Computed values

Calculations on Al5Zn3Ba2 (space group Ibam) with r²SCAN yield a volume-specific absorption cross-section σ_abs/V of a small sphere in H₂O (400–700 nm) of 14 μm²/μm³ and a volume-specific absorption cross-section σ_abs/V of a small sphere in H₂O (700–1350 nm) of 6.8 μm²/μm³.
With r²SCAN, we obtain for Mg3Sb (space group I4/mmm) a volume-specific absorption cross-section σ_abs/V of a small sphere in H₂O (400–700 nm) of 12 μm²/μm³ and a volume-specific absorption cross-section σ_abs/V of a small sphere in H₂O (700–1350 nm) of 4.5 μm²/μm³.
With r²SCAN, we obtain for Pd6CaSi4 (space group P-6m2) a volume-specific absorption cross-section σ_abs/V of a small sphere in H₂O (400–700 nm) of 18 μm²/μm³ and a volume-specific absorption cross-section σ_abs/V of a small sphere in H₂O (700–1350 nm) of 5.9 μm²/μm³.
With r²SCAN, we obtain for AlIr4La2Ge3 (space group P-4m2) a volume-specific absorption cross-section σ_abs/V of a small sphere in H₂O (400–700 nm) of 15 μm²/μm³ and a volume-specific absorption cross-section σ_abs/V of a small sphere in H₂O (700–1350 nm) of 5.9 μm²/μm³.
Calculations on GaIrRuHf (space group F-43m) with r²SCAN yield a volume-specific absorption cross-section σ_abs/V of a small sphere in H₂O (400–700 nm) of 9.3 μm²/μm³ and a volume-specific absorption cross-section σ_abs/V of a small sphere in H₂O (700–1350 nm) of 2.5 μm²/μm³.
With r²SCAN, we obtain for Mn5Mo (space group F-43m) a volume-specific absorption cross-section σ_abs/V of a small sphere in H₂O (400–700 nm) of 9.6 μm²/μm³ and a volume-specific absorption cross-section σ_abs/V of a small sphere in H₂O (700–1350 nm) of 2.7 μm²/μm³.
Calculations on BiTi8 (space group I4/mmm) with r²SCAN yield a volume-specific absorption cross-section σ_abs/V of a small sphere in H₂O (400–700 nm) of 13 μm²/μm³ and a volume-specific absorption cross-section σ_abs/V of a small sphere in H₂O (700–1350 nm) of 4.2 μm²/μm³.
Calculations on In6MgSr (space group P4/mmm) with r²SCAN yield a volume-specific absorption cross-section σ_abs/V of a small sphere in H₂O (400–700 nm) of 13 μm²/μm³ and a volume-specific absorption cross-section σ_abs/V of a small sphere in H₂O (700–1350 nm) of 3.5 μm²/μm³.